{"compound": "Nb4N3", "space_group": "I4/mmm", "system": "Ta solute, chemical-potential range limited by precipitation of the pure elements or by vacancies forming spontaneously, without other compounds as competing phases", "method": "PBEsol on r²SCAN geometries", "remark": "the same calculation in r2SCAN missed its lab check", "equilibrium activation energy Q for diffusion via Nb vacancies in the Nb-rich limit, measured from its lowest-energy site [eV]": 5.57, "equilibrium E_a for Nb-vacancy-assisted diffusion from the ground-state site, N-rich [eV]": 3.54}
{"compound": "NbN", "space_group": "P-6m2", "system": "Sc solute, chemical-potential range limited by precipitation of the pure elements or by vacancies forming spontaneously, without other compounds as competing phases", "method": "PBEsol on r²SCAN geometries", "remark": "the same calculation in r2SCAN missed its lab check", "equilibrium activation energy Q for diffusion via Nb vacancies in the Nb-rich limit, measured from its lowest-energy site [eV]": 6.36, "equilibrium E_a for Nb-vacancy-assisted diffusion from the ground-state site, N-rich [eV]": 3.69}